Simulation summary

HSE06 gives YMoGa (P4/nmm) a calculated bandgap of 0.0 eV.

HSE06 predicts that ordered BiTe1.5S0.5 (P1) has a calculated bandgap of 0.4 eV.

rSCAN predicts that MgPbSeS (I41md) has a calculated bandgap of 1.5 eV.

r2SCAN predicts that Hf2S (P63/mmc) (-1.5% (0001) biaxial strain) has a calculated bandgap of 0.0 eV.

PBEsol predicts that Pb4CGe3 (P-4m2) (-1.5% (001) biaxial strain) has a calculated bandgap of 0.0 eV.

HISS+SOC predicts that SrLaAg2Ge2 (P-3m1) has a calculated bandgap of 0.0 eV.

r²SCAN0 gives BiSbGeO5 (Cm) (uniaxial [001] strain of +2.4%, laterally clamped) a calculated bandgap of 4.6 eV.

HSE06 predicts that delta-Pd2Al3 ((11-20) biaxial strain, ε_∥ = +2%, ε_⊥ = 0) has a calculated bandgap of 0.0 eV.